Compound & Space group & System & Theory & Remark & Result \\
\hline
OH-terminated amorphous HfO2 (6.7 OH nm⁻²) & - & reaction O-H* + HfCp2Me2 → O-Hf(C5H5)Me2* + CpH (HfCp2Me2 = bis(cyclopentadienyl)dimethylhafnium) at a full inhibitor layer of acetic acid (bound by AcOH + OH* → C2H3O2* + H2O; 6.7 per nm²), less one molecule per cell,, 1.19 nm² cell & HSE06-D3(BJ)//r²SCAN+rVV10 & not checked against measurements; a surface atom is drawn up, over an unknown barrier; from a constrained structure, not a true saddle; one patch of a glass that a learned potential made & TS energy relative to separated reactants 1.98 eV; activation barrier relative to the adsorbed state 2.75 eV; TS energy on the inhibited surface relative to that on the uninhibited surface, each at its best site 2.12 eV \\
2-atom Ni nanocluster on a single-layer 1T-SnS2 nanosheet & - & lowest form found, including any reaction with the surface & r²SCAN+rVV10 & an atom lies within the surface; it reacts with the surface, and a lower structure may well be missing & shortest Ni-Ni internuclear distance in the cluster 2.46 Å; shortest distance to a surface S atom 2.11 Å; total Bader charge of the cluster 0.49 e; Hirshfeld-partitioned net spin moment on the supported cluster 0.0 Bohr magnetons; adhesion energy from a single-point free-cluster reference at the supported geometry (positive if bound) 6.60 eV \\
a-InGaZnO4 (cooling rate 3 K/ps) & - & In atom (with a share of the trapped electrons; neighbours O at 2.09, 2.31, 2.35 and 2.45 Å; nearest metal Ga at 2.82 Å; 1.87 Å from the defect) at an O vacancy (charge 0; the missing O was bonded to 1 In and 2 Ga; nearest metals Ga at 1.7 Å, In at 1.9 Å, Ga at 2.4 Å, In at 3.3 Å and Ga at 3.4 Å) & HSE06 on r²SCAN geometries & such values missed their lab check, which had only other elements; a learned potential made the glass & ¹¹⁵In NMR quadrupolar coupling parameter C_Q -350 MHz; asymmetry ηQ of the quadrupole coupling tensor 0.56 \\
ZB indium(III) phosphide & - & P self-interstitial (P_i), charge 0, spin 1/2, about Cs symmetry, nucleus: P with 4 In at 2.53 to 2.56 Å, 4.93 Å from the atom with the most spin, mean of 2 alike & HSE06 & - & Voronoi atomic spin population ρ 0.027 electrons; PAW-sphere s spin population of the atom 0.003 electrons; Np↑ − Np↓ in the atom's PAW sphere 0.014 electrons \\
gas-phase ion-pair dissociation e⁻ + ZrOCl2 → ZrCl2⁺ + O⁻ + e⁻ & - & - & CCSD(T)//ωB97X-D3(BJ) & not checked against measurements & thermodynamic energy threshold E_thr at 0 K 13.58 eV \\
individual H atom on the (0001) surface of Ru & - & - & RPBE & not checked against measurements & Eb of the adatom relative to the free atom (negative = bound) -2.781 eV \\
Ge(100)-(2×1), with one H on each dimer atom & - & ordered monolayer of the alkyne C6H10 (Ge-H* + R-C≡CH → Ge-CH=CHR*, R = butyl), 3.13 molecules per nm², 1 per cell & BEEF-vdW on rev-vdW-DF2 geometries & not checked against measurements & monolayer formation energy per molecule from the uncoated substrate and the vapor (negative values favorable) -1.94 eV \\
elementary step CH3CH(CH3)N* + O* → CH3C(CH3)N* + OH* on Ni(111) & - & - & r²SCAN+rVV10//rev-vdW-DF2 & not checked against measurements & reaction energy with each species adsorbed separately -0.15 eV \\
acetylacetone (enol) adsorbed on bare β-Ga2O3(010) & - & coverage 0.73 per nm², intact & ωB97M-V//r²SCAN+rVV10 & the surface is metastable, as it has a lower form; at best metastable, as a reacted form is lower in r2SCAN+rVV10; a bond of the surface opens & binding energy to the surface (negative if bound) -2.46 eV \\
HfZrO4 & Pc & interstitial O next to interstitial O, polar orthorhombic phase, Hf and Zr in alternate (001) planes, charge +1, spin 1/2, about C1 symmetry, nucleus: Zr with 7 O at 2.04 to 2.25 Å, 2.18 Å from the atom with the most spin & PBEsol on HSE06 geometries & this charge is never the stable one; the isotropic part is numerically unsure by about 3 MHz; the isotropic part lacks core polarization & isotropic component of the ⁹¹Zr hyperfine tensor 1.47 MHz \\
gaseous TaCl4 & - & - & PBE0-D3(BJ) & - & r(Ta-Cl) between the central atom and the ligand 2.266 Å; intrinsic atomic orbital (IAO) charge of the central Ta atom 1.15 e; Q_Bader of the central Ta 2.23 e \\
RuH2_ads → RuH_ads + H_ads on aluminum-terminated RuAl(100) & - & - & harmonic transition-state theory on r²SCAN+rVV10//rev-vdW-DF2 & the same calculation in rev-vdW-DF2 missed its lab check on barriers & log10(k1/s⁻¹), forward step, T = 200 °C 2.7; log10(k1/s⁻¹), forward step, T = 300 °C 4.7; log10(k1/s⁻¹), forward step, T = 400 °C 6.1; lg(k_rev/s⁻¹) at 300 °C, site-normalised, unit coverages 12.5 \\